compound  space group  case  theory  remark  result
trigonal lanthanum oxyselenide (La2O2Se)  #164  -  GGA-PBEsol  -  hole effective mass mh* harmonically averaged over directions 0.953 m₀
tetragonal CsYCdN2  #115  -  DFT-LDA  doubtful: the gap is so narrow that the bands may be inverted  hole effective mass mh* harmonically averaged over directions 1.532 m₀
monoclinic In4AlP5  #8  -2.25% uniaxial strain along [010], other dimensions held  PBEsol+D3(BJ)  -  hole effective mass mh* harmonically averaged over directions 0.203 m₀
tetragonal Rb2Mg2SbBi  #99  -  GGA-PBE  -  hole effective mass mh* harmonically averaged over directions 0.460 m₀; modulus of rigidity (Hill average) 12.28 GPa; E_VRH 30.20 GPa; elastic constant C11 45.52 GPa; elastic constant C12 6.98 GPa
Sc4InN5  Immm  -  GGA-PBEsol  -  hole effective mass mh* harmonically averaged over directions 0.471 m₀
BaS2  C2/c  -  GGA-PBE  doubtful  hole effective mass mh* harmonically averaged over directions 1.545 m₀
monoclinic Si8CGe7  #5  -  r2SCAN meta-GGA  -  hole effective mass mh* harmonically averaged over directions 0.222 m₀
monoclinic ScInS3  #8  -  GGA-PBEsol  -  hole effective mass mh* harmonically averaged over directions 1.129 m₀